Computed values

* CsNa$_{2}$Cl$_{3}$·2H$_{2}$O (C2/c, #15): HSE06 theoretical band-gap energy 6.3 eV
* BaMgO$_{2}$ (P3$_{1}$21, #152): GW (G0W0 from r2SCAN) theoretical band-gap energy 5.5 eV
* Ba3In2PuO9 (P-3m1): HSE06 theoretical band-gap energy 2.4 eV
* CsBiZnTe$_{3}$ (Cmcm, #63): r2SCAN+rVV10 theoretical band-gap energy 0.6 eV
* C$_{9}$H$_{4}$CoN$_{2}$O$_{4}$ (P2$_{1}$/c, #14): HSE06 theoretical band-gap energy 4.1 eV
* Ca$_{2}$Ru$_{2}$GeSi (P4mm, #99): HSE06 theoretical band-gap energy 0.0 eV
* SrPd$_{3}$Bi$_{2}$ (C2/m, #12): r2SCAN theoretical band-gap energy 0.0 eV
* Ca$_{3}$CeV$_{4}$O$_{12}$ (Pm, #6): HSE06 theoretical band-gap energy 0.0 eV
* TaCrB$_{4}$ (P6/mmm, #191): r2SCAN theoretical band-gap energy 0.0 eV
* Ba$_{2}$GeO$_{2}$Te$_{2}$ (P2$_{1}$/m, #11): HSE06 theoretical band-gap energy 1.7 eV
* In$_{3}$O$_{3}$N (Ima2, #46): HSE06 theoretical band-gap energy 0.6 eV
* NiIr$_{2}$S$_{4}$ (Fd$\bar{3}$m, #227): HSE06 theoretical band-gap energy 0.6 eV
* K$_{3}$Pm$_{2}$DySe$_{6}$ (C2/m, #12): HSE06 (remark: 4f levels left out) theoretical band-gap energy 2.6 eV
* Bi4HgS7 (Cm): r2SCAN+rVV10 theoretical band-gap energy 1.1 eV
* C$_{15}$H$_{10}$BrClO$_{3}$S (P$\bar{1}$, #2): HSE06 theoretical band-gap energy 4.0 eV
* Er$_{5}$(BO$_{3}$)$_{2}$F$_{9}$ (C2/c, #15): HSE06 (remark: 4f levels left out) theoretical band-gap energy 8.1 eV
* TiVZn4 (P4/mmm): r2SCAN theoretical band-gap energy 0.0 eV
* Mn$_{3}$VSe$_{8}$ (R$\bar{3}$m, #166): HSE06 theoretical band-gap energy 0.0 eV
* BaCu$_{4}$TiO(PO$_{4}$)$_{4}$ (P4/nmm, #129): HSE06 theoretical band-gap energy 4.1 eV
* Tl3CeSb2S6 (C2/m): HSE06 theoretical band-gap energy 1.3 eV
* Cu$_{4}$(PO$_{4}$)$_{3}$ (P$\bar{1}$, #2): HSE06 theoretical band-gap energy 1.5 eV
* ZnV$_{2}$O$_{4}$ (P1, #1): HSE06 theoretical band-gap energy 2.5 eV
* NpSnF6 (Fm-3m): HSE06 theoretical band-gap energy 3.8 eV
* beta-CeS$_{2}$: r2SCAN theoretical band-gap energy 0.0 eV